Calculated properties

We ran r²SCAN+rVV10 on the reaction O-[C10H23Si]* + Ru(EtCp)2 → O-Ru(EtCp)* + [C10H23Si]EtCp (Ru(EtCp)2 = bis(ethylcyclopentadienyl)ruthenium) at a full inhibitor layer of (dimethylamino)dimethyl(octyl)silane (bound by SiMe2(nOct)(NMe2) + H* → SiC10H23* + C2H7N; 0.7 per nm²) on methyl-terminated amorphous SiO2 with residual OH (2.8 Si-CH3 and 1.4 OH per nm²), a model of SiOCH (surface cell area 1.45 nm²) (remark: not checked against measurements; a higher saddle may lie on the way; from a constrained structure, not a true saddle; one patch of a glass that a learned potential made; the slab may have a lower form) and found that its apparent barrier (transition state vs. separated reactants) is 2.95 eV and its activation energy from the adsorbed state is 3.64 eV.